Computed values

Q: What does r²SCAN+U+rVV10 give for RbAgMnCl5 [C2/c]?
A: The nearest neighbours (Mn–Cl) is 2.35 Å, the nearest neighbours (Ag–Cl) is 2.40 Å and the nearest neighbours (Rb–Cl) is 3.24 Å.

Q: What does r²SCAN shifted to the HSE06 gap give for Cs2MoO2F4 [Cmc2_1]?
A: The refractive index at 589 nm (along a) is 1.81, the refractive index at 589 nm (along b) is 1.61 and the refractive index at 589 nm (along c) is 1.70.

Q: What does r2SCAN meta-GGA give for Sr2AuGa7 [P-4m2]?
A: The mean Bader basin volume (Sr) is 19.2 Å³, the mean Bader basin volume (Au) is 26.4 Å³ and the mean Bader basin volume (Ga) is 20.7 Å³.

Task: estimate the r2SCAN meta-GGA result for LaScGa4 [P6/mmm].
Answer: reflectance (450 nm) 49 %, reflectance (550 nm) 58 %, reflectance (633 nm) 53 % and reflectance (650 nm) 54 %

Task: estimate the r2SCAN meta-GGA result for Sc3MgNi4 [R-3m].
Answer: interband ε2 (3 eV) 12 and interband ε2 (5 eV) 10

Task: estimate the HSE06 hybrid DFT result for Na2Sr3ThS6 [C2/m].
Answer: calculated band gap 3.54 eV

Task: estimate the r²SCAN+U+rVV10 result for MgFe2Cl8 [C2/m].
Answer: hole mass (along b) 2.7 m_e, hole mass (normal to the ab plane) 7.1 m_e and hole mass (along a) 42 m_e

Q: What does r2SCAN meta-GGA give for Hf3Ti4Bi2 [C2/m]?
A: The sizes of spin moments (with spin-orbit coupling, Ti) is 0.81 μB.

Q: What does r2SCAN meta-GGA give for MoCr2MnB4 [Pmm2]?
A: The largest spin moment within a sphere is 2.38 μB.

Task: estimate the r²SCAN+rVV10 result for TlNpGeSe3 [P2_1/m].
Answer: field gradient Vzz (Tl) 13.5 ×10²¹ V/m², field gradient's asymmetry (Tl) 0.53, field gradient Vzz (Ge) -4.84 ×10²¹ V/m², field gradient's asymmetry (Ge) 0.31, quadrupole coupling size (Ge) 23.0 MHz and highest NQR line (Ge) 3.80 MHz

Q: What does r2SCAN meta-GGA give for BaPt2Ge2 [C2/m] (remark: metallic, and in good metals electrons carry most of the heat)?
A: The bulk over shear modulus is 2.42, the longitudinal sound speed is 3.19 km/s, the transverse sound speed is 1.65 km/s, the mean sound speed is 1.85 km/s, the Debye temperature is 193 K and the minimum lattice thermal conductivity is 0.44 W/(m K).

Q: What does r2SCAN meta-GGA give for ScTi3Ni4 [R-3m]?
A: The magnetisation is 0.12 T and the spin polarisation at Fermi level is 24 %.